Simulation summary

[r2SCAN+D3(BJ)-ATM] K3ScTa2O9 (P-3m1), W substituting for Ta, 16.7% W: DOS within ~0.4 eV of EF = 0.497 states/eV per atom
[PET-MAD-S 1.6 (machine-learned potential)] (001) monoclinic Y2Sc5N7 surface (C2/m), 14.3 Å thick layer: surface energy σ = 1.92 J/m2